First-principles data

gallium zinc oxide (amorphous, 5 Ga per 1 Zn), O atom (bonded to 3 Ga at 1.83 to 2.04 Å), defect-free, melt-quenched sample 7 by HSE06 on r2SCAN geometries (remark: such values missed their lab check; a learned potential made the glass) -> ¹⁷O quadrupole coupling constant (C_Q) 7.03 MHz
amorphous In-Zn oxide (In:Zn = 1:1), O atom (bonded to 4 Zn at 1.93 to 2.11 Å), defect-free, quenched sample 5 by r²SCAN (remark: such values missed their lab check; a learned potential made the glass) -> ¹⁷O quadrupole coupling constant (C_Q) -3.79 MHz, ηQ 0.26
amorphous In-Ga oxide (In:Ga = 1:5), O atom (bonded to 1 In and 2 Ga; 3.66 Å from the defect) at an O vacancy holding one H (charge +1; as H on metal; the missing O was bonded to 3 Ga; nearest metals Ga at 1.9 Å, Ga at 2.2 Å, Ga at 2.5 Å, Ga at 3.4 Å and Ga at 3.4 Å) by HSE06 on r2SCAN geometries (remark: such values missed their lab check; a learned potential made the glass; includes a lasting rearrangement of the glass) -> ¹⁷O quadrupole coupling constant (C_Q) 5.97 MHz
indium zinc oxide (amorphous, 5 In per 1 Zn), O atom (bonded to 2 In and 1 Zn at 1.89 to 2.15 Å), defect-free, melt-quenched sample 7 by HSE06 on r2SCAN geometries (remark: such values missed their lab check; a learned potential made the glass) -> ¹⁷O quadrupole coupling constant (C_Q) 5.69 MHz
indium gallium oxide (amorphous, 1 In per 1 Ga), O atom (bonded to 3 In and 1 Ga at 1.85 to 2.49 Å), defect-free, melt-quenched sample 5 by r²SCAN (remark: such values missed their lab check; a learned potential made the glass) -> ¹⁷O quadrupole coupling constant (C_Q) 3.75 MHz, ηQ 0.47
indium gallium oxide (amorphous, 2 In per 1 Ga), O atom (bonded to 3 In and 1 Ga; to 2 In and 1 Ga without the defect; 3.01 Å from the defect) at interstitial H (charge +1; as a hydroxyl; nearest metals Ga at 2.5 Å, In at 2.7 Å, In at 2.8 Å, Ga at 3.1 Å and In at 3.1 Å) by r²SCAN (remark: such values missed their lab check; a learned potential made the glass; includes a lasting rearrangement of the glass) -> ¹⁷O quadrupole coupling constant (C_Q) 2.72 MHz, ηQ 0.75
amorphous mixed oxide of indium, gallium and zinc in the atomic proportions 3:1:1, O atom (bonded to 2 In and 1 Zn; to 3 In and 1 Zn without the defect; 3.88 Å from the defect) at interstitial H (charge +1; as a hydroxyl; nearest metals Zn at 2.4 Å, Zn at 2.4 Å, In at 2.7 Å, In at 2.9 Å and Ga at 3.0 Å) by LAK on r2SCAN geometries (remark: such values missed their lab check; a learned potential made the glass; the sign means little, as η is near 1) -> ¹⁷O quadrupole coupling constant (C_Q) -3.81 MHz
amorphous In-Zn oxide (In:Zn = 2:1), O atom (bonded to 2 In and 2 Zn at 1.96 to 2.58 Å), defect-free, quenched sample 8 by r²SCAN (remark: such values missed their lab check; a learned potential made the glass) -> ¹⁷O quadrupole coupling constant (C_Q) 2.74 MHz, ηQ 0.72
a-InGaZnO₄ cooled at a rate of 270 × 10¹² K/s, O atom (bonded to 3 In and 1 Ga; 3.91 Å from the defect) at an O vacancy with one H 2.7 Å away (charge -1; as H on metal; the missing O was bonded to 1 In, 1 Ga and 1 Zn; the metals nearest to the vacant site are In at 1.3 Å, Ga at 1.6 Å, Zn at 2.7 Å, In at 3.1 Å and Ga at 3.4 Å) by LAK on r2SCAN geometries (remark: such values missed their lab check; a learned potential made the glass; metals trap two of the electrons, and in HSE06 such forms are almost never as stable as charge +1) -> ¹⁷O quadrupole coupling constant (C_Q) -1.40 MHz
amorphous mixed oxide of indium, gallium and zinc in the atomic proportions 2:3:1, O atom (bonded to 2 Ga and 1 Zn; 3.03 Å from the defect) at interstitial H (charge -1; as H on metal; nearest metals Zn at 1.7 Å, Zn at 2.0 Å, In at 2.4 Å, In at 2.8 Å and Ga at 3.6 Å) by LAK on r2SCAN geometries (remark: such values missed their lab check; a learned potential made the glass; usually not the lowest form at this charge; includes a lasting rearrangement of the glass) -> ¹⁷O quadrupole coupling constant (C_Q) 4.13 MHz
gallium zinc oxide (amorphous, 1 Ga per 1 Zn), O atom (bonded to 2 Ga and 2 Zn; 3.83 Å from the defect) at interstitial H (charge -1; as a hydroxyl; nearest metals Zn at 2.2 Å, Ga at 2.5 Å, Zn at 2.5 Å, Zn at 2.7 Å and Ga at 3.0 Å) by r²SCAN (remark: such values missed their lab check; a learned potential made the glass; metals trap two of the electrons; the sign means little, as η is near 1) -> ¹⁷O quadrupole coupling constant (C_Q) -3.33 MHz, ηQ 0.96
amorphous mixed oxide of indium, gallium and zinc in the atomic proportions 1:3:6, O atom (bonded to 2 Ga and 1 Zn; 3.02 Å from the defect) at an O vacancy (charge 0; the missing O was bonded to 2 Ga and 2 Zn; nearest metals Ga at 1.5 Å, Zn at 1.6 Å, Zn at 2.3 Å, Ga at 2.7 Å and Ga at 3.5 Å) by r²SCAN (remark: such values missed their lab check; a learned potential made the glass) -> ¹⁷O quadrupole coupling constant (C_Q) 5.58 MHz, ηQ 0.65